rhombohedral RbNdSe<sub>2</sub>(10-14) on rhombohedral RbSmSe<sub>2</sub>(10-14); r2SCAN+rVV10 with HSE06 band edges (remark: 4f levels left out); ΔE<sub>v</sub> (RbNdSe<sub>2</sub> relative to RbSmSe<sub>2</sub>) -0.149 eV; ΔE<sub>c</sub> (RbNdSe<sub>2</sub> relative to RbSmSe<sub>2</sub>) -0.152 eV
hexagonal BaAgSb(10-10) on trirutile zinc antimonate (100); r2SCAN+rVV10 with HSE06 band edges; ΔE<sub>v</sub> (BaAgSb relative to ZnSb<sub>2</sub>O<sub>6</sub>) 3.60 eV; ΔE<sub>c</sub> (BaAgSb relative to ZnSb<sub>2</sub>O<sub>6</sub>) 1.14 eV
tetragonal cadmium silicon arsenide (110) on cubic silicon(111); r2SCAN+rVV10 with HSE06 band edges; ΔE<sub>v</sub> (CdSiAs<sub>2</sub> relative to Si) -0.437 eV; ΔE<sub>c</sub> (CdSiAs<sub>2</sub> relative to Si) -0.0990 eV
cubic ScNiSb(110) on spinel zinc rhodium oxide (110); r2SCAN+rVV10 with HSE06 band edges; ΔE<sub>v</sub> (ScNiSb relative to ZnRh<sub>2</sub>O<sub>4</sub>) 1.95 eV; ΔE<sub>c</sub> (ScNiSb relative to ZnRh<sub>2</sub>O<sub>4</sub>) -0.624 eV